Calculated properties

- system of two uncharged Ar atoms in free space, ΔE = E_pair − ΣE_atom, lowest electronic state identified: scalar-relativistic MP2 (remark: the same calculation in r2SCAN missed its lab check on noble gases' repulsion below 80 eV) pair potential V(r) at r = 3.25 Å 0.012 eV